Simulation summary

Crystal  Theory  Remark  Cross-layer diffusion barrier starting at the landing site [eV]
V single atom on freestanding graphene with a V6 hole (one C6 ring removed) edged by 6 substitutional N atoms  r2SCAN+rVV10  not checked against measurements; the atom falls into the opening, which then holds it; leaving the opening costs more  0.00